Calculated properties

According to PBEsol+D3, Cs2PbSn2Te4 (space group C2/m) has an orientationally averaged effective hole mass (harmonic average) of 0.436 m_e.
According to GGA-PBEsol, SrAgAuSiTe3Se (space group P1) has an orientationally averaged effective hole mass (harmonic average) of 0.331 m_e, a VRH shear modulus G of 8.16 GPa, a Young's modulus E in the Hill approximation of 22.24 GPa, a highest Γ-point phonon frequency of the simulation cell of 388.2 cm^-1, a ν_VRH of 0.362 and a polycrystalline P-wave velocity of 2.426 km s⁻¹.
At the r2SCAN+rVV10+SOC level, a 2D sheet of Ge2SnF8 (space group C2/m) (1L) shows an orientationally averaged effective hole mass (harmonic average) of 2.539 m_e.
At the HSE12 level, a 2D sheet of InRhF6 (space group C2/m) (2-layer) (remark: doubtful) shows an orientationally averaged effective hole mass (harmonic average) of 4.607 m_e.
According to r²SCAN, LaYSc2O8 (space group Cm) (remark: doubtful: two programs disagree under PBEsol) has an orientationally averaged effective hole mass (harmonic average) of 2.260 m_e.
At the HSE level, CsKMg2Sb2 (space group P4mm) shows an orientationally averaged effective hole mass (harmonic average) of 0.489 m_e, a VRH shear modulus G of 11.86 GPa, a Young's modulus E in the Hill approximation of 29.07 GPa, an elastic tensor component C11 of 50.80 GPa, an elastic tensor component C12 of 6.35 GPa and an elastic tensor component C13 of 10.16 GPa.
According to HSE, CrPO5 (space group P4/n) (remark: doubtful) has an orientationally averaged effective hole mass (harmonic average) of 3.944 m_e.
At the MVS level, VFe4AlSi2 (space group R-3m) (remark: doubtful: the gap is so narrow that the bands may be inverted) shows an orientationally averaged effective hole mass (harmonic average) of 0.280 m_e.
According to vdW-DF-cx, a 2D sheet of InRhBr6 (space group C2) (2-layer) (remark: doubtful) has an orientationally averaged effective hole mass (harmonic average) of 2.896 m_e.
According to r²SCAN, MgCd2Hg2Se5 (space group I-4m2) has an orientationally averaged effective hole mass (harmonic average) of 0.192 m_e.
At the r2SCAN+D3(BJ) level, a 2D sheet of HgPF6Br (space group P1) (2-layer) (remark: doubtful) shows an orientationally averaged effective hole mass (harmonic average) of 5.064 m_e.
At the r2SCAN+D3(BJ) level, rhombohedral As2Te3 (remark: doubtful: the gap is so narrow that the bands may be inverted) shows an orientationally averaged effective hole mass (harmonic average) of 0.152 m_e. When As2Te3 (monoclinic, P21/c) is measured, the hole mass is 0.5 m_e (density-of-states).
According to r²SCAN, Zn4SiGe3O12 (space group R3) has an orientationally averaged effective hole mass (harmonic average) of 2.374 m_e and an enthalpy of mixing ΔH_mix from the R3c end members ZnGeO3 and ZnSiO3 of 5.633 meV per atom.
According to GGA-PBEsol, K2CaSn2S4 (space group C2/m) has an orientationally averaged effective hole mass (harmonic average) of 0.717 m_e, a VRH shear modulus G of 11.11 GPa, a Young's modulus E in the Hill approximation of 28.09 GPa, a ν_VRH of 0.264 and a polycrystalline P-wave velocity of 3.409 km s⁻¹.
According to TASK, FrK2NbO4 (space group I-42m) has an orientationally averaged effective hole mass (harmonic average) of 3.560 m_e.
At the r²SCAN level, SrScAgSSe2 (space group Cmcm) shows an orientationally averaged effective hole mass (harmonic average) of 0.448 m_e, a VRH shear modulus G of 30.22 GPa, a Young's modulus E in the Hill approximation of 77.02 GPa, a ν_VRH of 0.274, a polycrystalline P-wave velocity of 4.342 km s⁻¹ and an isotropic aggregate VS of 2.421 km s⁻¹.